La₃Al₁₅Si₅O₃₇ (Cc) by r2SCAN+D3(BJ) (remark: doubtful: the cell isn't fully relaxed) → E_f -3.21 eV per atom
ordered Hf₃.₅Ti₀.₅CN (Pmm2) by BEEF-vdW → E_f -0.91 eV per atom
MnFe₂Al (F-43m) by r2SCAN-L (remark: not the ground state) → E_f -0.20 eV per atom
Mn₅Fe (Cmmm) by GGA-PBEsol (remark: doubtful: the run may have ended in a false, metastable or unconverged electronic or spin state) → E_f -0.02 eV per atom